Computed values

DFT-PBEsol run on ordered In0.25Ga0.75Sb0.75As0.25 in Pmm2, #25 finished: lowest optical phonon at the zone centre (negative if imaginary) = 37.93 cm⁻¹
DFT-HSE06 run on Ba2IrNiO6 in Fm-3m, +2% biaxial strain in the (001) plane finished: lowest optical phonon at the zone centre (negative if imaginary) = 107.6 cm⁻¹
DFT-PBEsol run on Rb2PdAsP in P2_1/m, #11, biaxially strained by -2.4% in the (001) plane finished: lowest optical phonon at the zone centre (negative if imaginary) = 59.10 cm⁻¹
PET-OMAD-S (machine-learned potential) run on ordered LaTlS0.5Se1.5 in P3m1, #156 finished: lowest optical phonon at the zone centre (negative if imaginary) = 30.65 cm⁻¹
DFT-PBEsol run on KDyTe2 in R-3m, #166 finished: lowest optical phonon at the zone centre (negative if imaginary) = 88.80 cm⁻¹
PET-OMat-S (machine-learned potential) run on LiVCoAl in F-43m, #216, (001) plane strained biaxially by +2.4%, remaining dimensions unchanged finished: lowest optical phonon at the zone centre (negative if imaginary) = 205.5 cm⁻¹
vdW-DF3-opt2 run on HfZr2 in P6/mmm, #191 finished: lowest optical phonon at the zone centre (negative if imaginary) = 87.69 cm⁻¹
DFT-HSE06 run on Hf2GaSb3 in P-4m2, at 6 GPa finished: lowest optical phonon at the zone centre (negative if imaginary) = 85.95 cm⁻¹
PET-MAD-S 1.6 (machine-learned potential) run on CdSe in R3m, -2% uniaxial strain along [1-100] finished: lowest optical phonon at the zone centre (negative if imaginary) = 22.42 cm⁻¹
DFT-PBEsol run on ZrFeRhGa in F-43m, #216 finished: lowest optical phonon at the zone centre (negative if imaginary) = 192.3 cm⁻¹
rVV10 run on NaCdI3 in C2/m, on the lattice of AgCdI3 finished: lowest optical phonon at the zone centre (negative if imaginary) = -32.10 cm⁻¹
PET-OMat-S (machine-learned potential) run on V2Ni in Fmmm, #69, biaxially strained by +2% in the (010) plane finished: lowest optical phonon at the zone centre (negative if imaginary) = 133.4 cm⁻¹